Simulation summary

Within r2SCAN, EuGe2-type BaSi2 (under uniaxial strain of +1.2% in the [0001] direction) is found to have a density of states within about 0.2 eV of the Fermi energy of 0.268 states/eV per atom, an average Fermi velocity of 5.620 10⁵ m/s, a strain energy of 0.650 meV/atom and a longitudinal stress in uniaxial tension (+) or compression (−) of 0.868 GPa.
Lu3GaN (space group #221) (lattice parameters set to Sc3GaN values) was studied in rev-vdW-DF2, where its density of states within about 0.2 eV of the Fermi energy equals 0.289 states/eV per atom.
Within PBEsol, Sn3Ge5 (space group P-4m2) (-1.5% biaxial strain in the (110) plane) is found to have a density of states within about 0.2 eV of the Fermi energy of 0.064 states/eV per atom, a strain energy of 3.601 meV/atom and an average in-plane stress (σxx + σyy)/2 (tensile > 0) of -1.456 GPa.
L12 PdCu3 (4.5 GPa) was studied in LDA, where its density of states within about 0.2 eV of the Fermi energy equals 0.366 states/eV per atom and its average Fermi velocity equals 7.138 10⁵ m/s.
YZrTi2P2 (space group #107) (lattice parameters set to ScZrTi2P2 values) was studied in HSE12s, where its density of states within about 0.2 eV of the Fermi energy equals 0.544 states/eV per atom.
Mg3Au2Zn (space group #65) was studied in PBEsol, where its density of states within about 0.2 eV of the Fermi energy equals 0.284 states/eV per atom, its polarization-averaged intraband plasma energy equals 7.890 eV and its orientation-averaged ρλ product equals 9.942 10⁻¹⁶ Ω m².
Within HISS, Al2B (space group P-3m1) is found to have a density of states within about 0.2 eV of the Fermi energy of 0.212 states/eV per atom.
ZrHfN2 (space group #59) (lattice parameters set to ZrTiN2 values) was studied in LDA, where its density of states within about 0.2 eV of the Fermi energy equals 0.273 states/eV per atom.
Within r2SCAN, HfTaMg2 (space group #123) is found to have a density of states within about 0.2 eV of the Fermi energy of 0.921 states/eV per atom, an average Fermi velocity of 3.579 10⁵ m/s, a polarization-averaged intraband plasma energy of 4.575 eV, an intraband plasma energy for polarisation parallel to the basal plane of 5.051 eV, a Drude plasma frequency for light polarized along c of 3.430 eV and an orientation-averaged ρλ product of 10.12 10⁻¹⁶ Ω m².
Within HSE06, InGeTe2 (space group R-3m) (+3% biaxial strain in the (0001) plane) is found to have a density of states within about 0.2 eV of the Fermi energy of 0.383 states/eV per atom, an average Fermi velocity of 8.508 10⁵ m/s, a strain energy of 10.85 meV/atom and an average in-plane stress (σxx + σyy)/2 (tensile > 0) of 2.081 GPa.
VIr2Zn (space group #123) (-1% (001) biaxial strain) was studied in vdW-DF-C09, where its density of states within about 0.2 eV of the Fermi energy equals 0.755 states/eV per atom and its average Fermi velocity equals 5.033 10⁵ m/s.
Within WC, ReAgF6 (space group #148) is found to have a density of states within about 0.2 eV of the Fermi energy of 0.794 states/eV per atom, an electron spin polarization in an energy window around EF of 100 % and a largest atomic spin magnetic moment of 1.431 μ_B.
Within r2SCAN, LaCo2Ge2 (space group #139) is found to have a density of states within about 0.2 eV of the Fermi energy of 0.701 states/eV per atom.
Sr4AgAs (space group #10) (lattice parameters set to Ba4AgAs values) was studied in HSE06+D3(BJ), where its density of states within about 0.2 eV of the Fermi energy equals 0.472 states/eV per atom.
Within LDA, TiC (space group #187) is found to have a density of states within about 0.2 eV of the Fermi energy of 0.180 states/eV per atom.
Within LDA, Ag3BiSe4 (space group #12) is found to have a density of states within about 0.2 eV of the Fermi energy of 0.409 states/eV per atom.